Calculated properties

monoclinic hafnium oxide in No. 14, H-vacancy pair (H_i–V_O), charge -2, spin 1/2, on the O site with 4 Hf at a mean 2.20 Å, about C1 symmetry, nucleus: O with 4 Hf at 2.11 to 2.27 Å, 2.27 Å from the atom with the most spin
functional: r²SCAN on HSE06 geometries
net spin on the atom (in its Voronoi cell): 0.039 electrons

CH⁺ + I + 2e⁻ channel in electron ionization of gaseous CHI
functional: CCSD(T)//ωB97X-D3(BJ)
remark: a ground state's spin is unsure; spin-contaminated
thermochemical threshold energy at 0 K: 13.22 eV

an isolated pair of neutral H and Ar atoms, lowest electronic state found, relative to the separate atoms
functional: scalar-relativistic PBE0
remark: not checked against measurements
interaction energy (1.2 Å apart): 3.611 eV
interaction energy (1.3 Å apart): 2.721 eV
interaction energy (1.4 Å apart): 2.063 eV
interaction energy (1.5 Å apart): 1.566 eV
interaction energy (1.6 Å apart): 1.189 eV
interaction energy (1.8 Å apart): 0.683 eV

bare tungsten(110), reaction Zr(NMe2)4 → Zr(NMe2)3* + NMe2* (Zr(NMe2)4 = tetrakis(dimethylamido)zirconium) at a full inhibitor layer of acetylacetone (enol) (bound by Hacac → C5H7O2* + ½ H2; 2.7 per nm²), cell footprint 1.48 nm²
functional: optB88-vdW//r²SCAN+rVV10
remark: not checked against measurements; from a constrained structure, not a true saddle; the inhibitors move aside, over an unknown barrier
transition-state energy (relative to the separated reactants): 1.41 eV
activation barrier (from the adsorbed state): 2.35 eV
shift of the transition-state energy by the inhibitor (inhibited less uninhibited surface, each at its best site): 4.53 eV

HfF4 (bulk) in C2/c, etch reaction HfF4(s) + 3 HNMe2(g) → HfF(NMe2)3(g) + 3 HF(g)
functional: RPBE//r²SCAN+rVV10
remark: only r2SCAN+rVV10 has a lab check's verdict
overall reaction energy per atom removed: 4.24 eV

Al(CH3CH(CH2)CH3)2Cl adsorbate on the (110) face of IrAl terminated by aluminum and iridium
functional: rev-vdW-DF2
remark: an adsorbate has partly split
shortest bond from adsorbate Al to surface Ir: 2.50 Å
shortest bond from adsorbate Al to surface Al: 3.17 Å
shortest bond from adsorbate Cl to surface Al: 2.56 Å
shortest bond from adsorbate Cl to surface Ir: 2.57 Å
longest Al-C bond length within the adsorbate: 2.01 Å
longest C-C bond length within the adsorbate: 1.53 Å

bare (111) surface of Cu2O, ordered monolayer of the carboxylic acid C13H26O2 (R-COOH → RCOO* + H*, R = dodecyl, H* on a surface anion), packing density 3.23 molecules/nm², 1 per supercell
functional: optB88-vdW on rev-vdW-DF2 geometries
remark: not checked against measurements; a non-stoichiometric surface may be more stable; protons moved, so the layer isn't quite the equation's product; includes a rearrangement of the surface
reaction energy per molecule (from the uncoated surface and the gas, negative if favourable): -2.85 eV

wurtzite AlN with 8.33% Mg and 8.33% Hf on the cation sublattice, (0001) film, equibiaxial strain -2%, one SQS realization, cell contents Al40Mg4Hf4N48
functional: r²SCAN+rVV10
remark: not checked against measurements
longitudinal sound speed along c at open circuit: 9.58 km/s